compound, symmetry, case, theory, result
B2NP, I-42d, -, SOGGA11, lowest zone-centre optic mode frequency (negative when imaginary) 391.9 cm^-1; average high-frequency dielectric constant 7.963; polarization-averaged long-wavelength refractive index 2.822; double refraction (ne − no) -0.011
NbIrSn, F-43m, -, PET-OMAD-S (machine-learned potential), "lowest zone-centre optic mode frequency (negative when imaginary) 190.1 cm^-1; average κL at room temperature 16.42 W m-1 K-1; mean phonon thermal conductivity κph at room temperature, excluding phonon-isotope scattering 16.73 W m-1 K-1"
Ba2ZnH6, "P-3m1, trigonal", -, SevenNet-0 (machine-learned potential), lowest zone-centre optic mode frequency (negative when imaginary) 80.81 cm^-1
Y3MoRu4, "P4/mmm, tetragonal", -, PET-OMat-S (machine-learned potential), lowest zone-centre optic mode frequency (negative when imaginary) 51.01 cm^-1
Mg6HgSe3Te4, "R3m, rhombohedral", -, GGA-PBEsol, lowest zone-centre optic mode frequency (negative when imaginary) 15.56 cm^-1
YSeI, "Pmmn, orthorhombic", -, DFT-LDA, lowest zone-centre optic mode frequency (negative when imaginary) 37.34 cm^-1
Ag5H4F, "R-3m, rhombohedral", -, GGA-PBEsol, lowest zone-centre optic mode frequency (negative when imaginary) -391.2 cm^-1
PtIn2, Fm-3m, +0.75% uniaxial strain along [110], r²SCAN, lowest zone-centre optic mode frequency (negative when imaginary) 134.4 cm^-1
Sr2MgH6, "P-3m1, trigonal", -, GGA-PBEsol, lowest zone-centre optic mode frequency (negative when imaginary) -113.6 cm^-1
stannite Cu2HgSiTe4, "I-42m, tetragonal", +1.6% [100] uniaxial strain, PET-OMat-S (machine-learned potential), lowest zone-centre optic mode frequency (negative when imaginary) 30.24 cm^-1
MgCdZnSe3, "R3m, rhombohedral", -, GGA-PBEsol, lowest zone-centre optic mode frequency (negative when imaginary) 34.13 cm^-1
YZnGa5, "P4/mmm, tetragonal", -, HSE, lowest zone-centre optic mode frequency (negative when imaginary) 50.73 cm^-1